formula & case & method & bond length from V to hydroxide [Å] & shortest bond length from V to water [Å] & longest bond length from V to water [Å] \\
\hline
[V(OH)(H2O)5]²⁺(aq) & octahedral structure, 2S + 1 = 3 & B3LYP-D4/C-PCM with no outer waters & 1.817 & 2.046 & 2.164 \\